DFT results

a-In–Ga–Zn–O with cation ratio In:Ga:Zn = 2:2:1, Zn atom (bonded to 4 O at 1.82 to 2.24 Å), defect-free, melt-quenched sample 8 | HSE06 on r2SCAN geometries (remark: such values missed their lab check; a learned potential made the glass) | quadrupole coupling C_Q of ⁶⁷Zn: -47.7 MHz
low-density non-crystalline InGaZnO<sub>4</sub> (mass density 5.24 g/cm³), Zn atom (bonded to 4 O; 2.91 Å from the defect) at interstitial H (charge -1; as H on metal; nearest metals Zn at 1.7 Å, Zn at 1.8 Å, Zn at 2.9 Å, In at 3.0 Å and Ga at 3.6 Å) | r2SCAN meta-GGA (remark: such values missed their lab check; a learned potential made the glass; usually not the lowest form at this charge; includes a lasting rearrangement of the glass) | quadrupole coupling C_Q of ⁶⁷Zn: 23.5 MHz | field-gradient asymmetry η: 0.49
amorphous ternary oxide containing indium and zinc in a mole ratio of 1 to 3, Zn atom (bonded to 4 O at 1.96 to 2.07 Å), defect-free, melt-quenched sample 4 | HSE06 on r2SCAN geometries (remark: such values missed their lab check; a learned potential made the glass) | quadrupole coupling C_Q of ⁶⁷Zn: 34.1 MHz
amorphous In-Ga-Zn oxide (In:Ga:Zn = 2:1:3), Zn atom (bonded to 4 O; 3.06 Å from the defect) at interstitial H (charge -1; as a hydroxyl; nearest metals Zn at 2.4 Å, Zn at 2.5 Å, In at 2.6 Å, In at 2.6 Å and In at 2.7 Å) | r2SCAN meta-GGA (remark: such values missed their lab check; a learned potential made the glass; metals trap two of the electrons, and in HSE06 such forms are almost never as stable as charge +1; includes a lasting rearrangement of the glass) | quadrupole coupling C_Q of ⁶⁷Zn: 13.2 MHz | field-gradient asymmetry η: 0.36
amorphous ternary oxide containing gallium and zinc in a mole ratio of 1 to 1, Zn atom (bonded to 4 O; 2.62 Å from the defect) at interstitial H (charge -1; as H on metal; nearest metals Zn at 1.6 Å, Ga at 2.6 Å, Zn at 2.6 Å, Zn at 3.0 Å and Ga at 3.1 Å) | r2SCAN meta-GGA (remark: such values missed their lab check; a learned potential made the glass; usually not the lowest form at this charge) | quadrupole coupling C_Q of ⁶⁷Zn: 14.4 MHz | field-gradient asymmetry η: 0.67
a-In–Ga–Zn–O with cation ratio In:Ga:Zn = 5:1:6, Zn atom (bonded to 4 O; to 5 O without the defect; 2.31 Å from the defect) at interstitial H (charge -1; as a hydroxyl; nearest metals Zn at 2.3 Å, Zn at 2.4 Å, In at 2.7 Å, In at 2.7 Å and In at 3.1 Å) | r2SCAN meta-GGA (remark: such values missed their lab check; a learned potential made the glass; metals trap two of the electrons, and in HSE06 such forms are almost never as stable as charge +1; includes a lasting rearrangement of the glass) | quadrupole coupling C_Q of ⁶⁷Zn: 23.4 MHz | field-gradient asymmetry η: 0.82
a-In–Ga–Zn–O with cation ratio In:Ga:Zn = 3:1:2, Zn atom (bonded to 4 O; 3.30 Å from the defect) at interstitial H (charge -1; as H on metal; nearest metals Ga at 1.6 Å, Zn at 2.1 Å, In at 3.1 Å, Zn at 3.2 Å and In at 3.3 Å) | r2SCAN meta-GGA (remark: such values missed their lab check; a learned potential made the glass; usually not the lowest form at this charge; includes a lasting rearrangement of the glass) | quadrupole coupling C_Q of ⁶⁷Zn: -7.3 MHz | field-gradient asymmetry η: 0.89
amorphous In-Zn oxide (In:Zn = 2:1), Zn atom (bonded to 5 O at 1.93 to 2.30 Å), defect-free, quenched sample 1 | HSE06 on r2SCAN geometries (remark: such values missed their lab check; a learned potential made the glass) | quadrupole coupling C_Q of ⁶⁷Zn: 24.3 MHz
amorphous In-Ga-Zn oxide (In:Ga:Zn = 1:3:2), Zn atom (bonded to 4 O; 3.68 Å from the defect) at an O vacancy (charge 0; the missing O was bonded to 2 In and 1 Ga; nearest metals Ga at 1.6 Å, In at 1.7 Å, In at 2.2 Å, Zn at 2.7 Å and Ga at 2.7 Å) | LAK on r2SCAN geometries (remark: such values missed their lab check; a learned potential made the glass) | quadrupole coupling C_Q of ⁶⁷Zn: -16.7 MHz
a-In–Ga–Zn–O with cation ratio In:Ga:Zn = 2:1:1, Zn atom (bonded to 4 O; to 5 O without the defect; 3.50 Å from the defect) at an O vacancy holding one H (charge -1; as H on metal; the missing O was bonded to 2 In and 1 Ga; nearest metals In at 1.9 Å, Ga at 2.1 Å, In at 2.3 Å, Zn at 2.7 Å and Zn at 3.2 Å) | LAK on r2SCAN geometries (remark: such values missed their lab check; a learned potential made the glass; it may ionize in a larger cell; metals trap two of the electrons, and in HSE06 such forms are almost never as stable as charge +1) | quadrupole coupling C_Q of ⁶⁷Zn: 38.5 MHz
amorphous ternary oxide containing indium and zinc in a mole ratio of 1 to 5, Zn atom (neighbours O at 1.92, 1.97, 1.99 and 2.02 Å; nearest metal Zn at 2.71 Å; 2.52 Å from the defect) at interstitial H (charge +1; as a hydroxyl; nearest metals Zn at 2.4 Å, Zn at 2.4 Å, Zn at 2.4 Å, Zn at 2.5 Å and Zn at 2.5 Å) | r2SCAN meta-GGA (remark: such values missed their lab check; a learned potential made the glass) | quadrupole coupling C_Q of ⁶⁷Zn: -16.9 MHz | field-gradient asymmetry η: 0.56
a-In–Ga–Zn–O with cation ratio In:Ga:Zn = 5:1:3, Zn atom (bonded to 5 O; 3.82 Å from the defect) at an O vacancy (charge +2; the missing O was bonded to 3 In and 1 Ga; nearest metals In at 2.3 Å, In at 2.3 Å, Ga at 2.5 Å, In at 2.6 Å and In at 3.4 Å) | LAK on r2SCAN geometries (remark: such values missed their lab check; a learned potential made the glass) | quadrupole coupling C_Q of ⁶⁷Zn: -7.4 MHz
amorphous In-Zn oxide (In:Zn = 1:1), Zn atom (bonded to 4 O; 2.99 Å from the defect) at an O vacancy (charge +2; the missing O was bonded to 2 In and 2 Zn; nearest metals Zn at 2.1 Å, In at 2.3 Å, In at 2.5 Å, Zn at 3.0 Å and Zn at 3.1 Å) | LAK on r2SCAN geometries (remark: such values missed their lab check; a learned potential made the glass) | quadrupole coupling C_Q of ⁶⁷Zn: -13.1 MHz
a-In–Ga–Zn–O with cation ratio In:Ga:Zn = 1:1:4, Zn atom (bonded to 4 O; 2.85 Å from the defect) at an O vacancy holding one H (charge +1; as H on metal; the missing O was bonded to 1 Ga and 2 Zn; nearest metals Ga at 1.7 Å, Zn at 1.9 Å, Zn at 2.9 Å, Ga at 3.4 Å and Zn at 3.4 Å) | HSE06 on r2SCAN geometries (remark: such values missed their lab check; a learned potential made the glass; the sign means little, as η is near 1) | quadrupole coupling C_Q of ⁶⁷Zn: 39.1 MHz
amorphous In-Ga-Zn oxide (In:Ga:Zn = 1:3:6), Zn atom (bonded to 5 O; 3.78 Å from the defect) at an O vacancy holding two H (charge +2; as one H on metal and a hydroxyl; the missing O was bonded to 1 In, 1 Ga and 2 Zn; nearest metals Ga at 1.9 Å, Zn at 2.0 Å, Zn at 2.2 Å, In at 3.1 Å and Ga at 3.5 Å) | HSE06 on r2SCAN geometries (remark: such values missed their lab check; a learned potential made the glass) | quadrupole coupling C_Q of ⁶⁷Zn: 9.5 MHz
a-In–Ga–Zn–O with cation ratio In:Ga:Zn = 1:1:2, Zn atom (bonded to 4 O; 3.63 Å from the defect) at interstitial H (charge -1; as a hydroxyl; nearest metals Ga at 2.5 Å, Zn at 2.8 Å, In at 2.9 Å, Ga at 3.0 Å and Zn at 3.3 Å) | HSE06 on r2SCAN geometries (remark: such values missed their lab check; a learned potential made the glass; metals trap two of the electrons, and in HSE06 such forms are almost never as stable as charge +1; includes a lasting rearrangement of the glass) | quadrupole coupling C_Q of ⁶⁷Zn: 27.1 MHz